Computed values

Compound; System; Functional; Remark; Result
gaseous InBr3(CO); name: tribromo(carbonyl)indium; binary-encounter-Bethe (BEB) theory on Hartree-Fock orbitals with an ωB97M-V threshold; not checked against measurements; "total EI cross section (12 eV) 0.440 Å²; total EI cross section (15 eV) 3.09 Å²"
hydroxylated α-Al2O3(0001) (15.3 bridging OH/nm²); "C atom (in a molecule with no bond to the surface; bonded to 2 H and 2 C) of intact adsorbed (2,4-dimethylpentadienyl)(ethylcyclopentadienyl)ruthenium, coverage = 0.73/nm2"; r2SCAN on r2SCAN+rVV10 geometries; -; "atoms-in-molecules (AIM) charge on C in the ground state 0.07 e; Bader charge of C with the core hole (hole charge included) -1.07 e; adsorbate Bader electron gain in the core-hole state (overstates charge transfer) 0.05"
W(110)/a-SiO2/W(110) (+1.8 O/nm²); "W atom (bonded to 2 O at 2.10 to 2.18 Å and 8 W at 2.66 to 3.21 Å; bonded to the added O; in the electrode's outer plane) at interstitial O (1.2 Å outside the electrode's outer plane) in a stack"; PBEsol ΔSCF on r2SCAN geometries; "atoms' shifts narrowly missed their lab check; one small model of the interface; the stack has a lower, rebuilt form"; "W 4f7/2 CEBE (zero at E_F, scale calibrated to one measured line) 31.47 eV; W 4f XPS chemical shift from the mean line of the electrode interior in the defect-free stack 0.31 eV; initial-state W 4f CLS vs. the mean electrode-interior line without the defect 0.49 eV; W 4f BE shift due to core-hole screening, relative to the mean line inside the electrode with the defect absent -0.18 eV"
Ta(CH3)3Cl2* → Ta(CH3)2Cl2* + CH3* on Al3Ta(110) with Al termination and a CH3CH(CH2)CH3 precoverage of 3.6 per nm²; slab cell with a surface area of 1.4 nm²; rev-vdW-DF2; DFT didn't follow the whole path; "TS Ta···C distance (bond cleavage) 2.87 angstrom; transition-state imaginary-mode wavenumber with immobile slab atoms, sign dropped 53 cm-1; net Bader charge on the adsorbate in the activated complex -0.35 e; ZPE correction to E_a,fwd -0.02 eV"
gas-phase abstraction Ru(dmbd)(CO)3 + O → Ru(CH3C(CH2)C(CH2)CH2)(CO)3 + OH; dmbd: 2,3-dimethylbutadiene; PW6B95-D3(BJ)//ωB97X-D3(BJ); "the same calculation in ωB97M-V missed its lab check on activation energies; the saddle lies below the separated products"; TS enthalpy relative to isolated reactants (triplet surface, T = 298 K) -82.6 kJ/mol
amorphous InZnO_x (In/Zn = 1/1); "In atom (neighbours O at 2.15, 2.19, 2.20, 2.24 and 2.28 Å; H at 1.91 Å; nearest metal Zn at 3.14 Å; 1.91 Å from the defect) at an O vacancy holding two H (charge +2; as one H on metal and a hydroxyl; the missing O was bonded to 3 In; nearest metals In at 1.9 Å, In at 2.3 Å, In at 2.7 Å, Zn at 3.3 Å and Zn at 3.4 Å)"; LAK ΔSCF on r2SCAN geometries; "not checked against measurements; a learned potential made the glass; includes a lasting rearrangement of the glass; without the cell's charged background, about 0.2 eV higher per unit of positive charge"; E_B(In 3d) − ⟨E_B(In 3d, defect-free film)⟩ 0.16 eV
zinc blende boron nitride; Cr_B defect, charge -1, spin 2, about Cs symmetry, nucleus: B with 4 N at 1.51 to 1.59 Å, 2.58 Å from the atom with the most spin, mean of 4 alike; PBEsol on HSE06 geometries; -; "isotropic hyperfine parameter a for ¹¹B 3.28 MHz; axial part b of the boron-11 hyperfine tensor (where A∥ = a + 2b) 1.16 MHz; boron-11 quadrupole coupling constant (QCC) -0.46 MHz; net unpaired spin inside the atomic Voronoi polyhedron 0.025 electrons"
SiO2/4H-SiC (polar faces, model 3); "C atom (bonded to 4 Si at 1.87 to 1.89 Å; 4.9 Å from the defect's centre; 3.9 Å into the 4H-SiC from the interface at the Si face (0001) of 4H-SiC) at interstitial H (charge -1; 7.0 Å into the 4H-SiC from the interface at the C face (000-1) of 4H-SiC) in a stack"; DFT-HSE06; one small model of the interface; IAO partial charge on C in the ground state -1.07 e